Simulation summary

Nb-for-Rh substitution at the Σ5 (310)[001] symmetric tilt grain boundary in RhAl of CsCl type, solute swapped for a Rh atom 1.3 Å from the plane of the boundary, one per 0.84 nm² of boundary area
functional: r2SCAN meta-GGA
remark: not checked against measurements
segregation energy from a substitutional site in bulk RhAl (negative if bound): -1.15 eV